Ta₅Zn [Cmmm]
functional: r²SCAN
Ta 5d projected DOS at the Fermi level (states/eV per Ta atom): 0.95
Zn 3d projected DOS at the Fermi level (states/eV per Zn atom): 0.031

Na₂PmAcTe₄ [P2/m]
functional: r2SCAN+rVV10
formation enthalpy: -1.61 eV atom⁻¹

LiAs [P2₁/c]
functional: r²SCAN
average Bader charge of Li: 0.88 e
average Bader charge of As: -0.88 e

CePtSnH₂ [P6₃/mmc]
functional: r²SCAN
magnitude of the spin contribution to the cerium magnetic moment in the presence of SOC: 0.93 μ_B
net spin moment with SOC: 0.98 μB per formula unit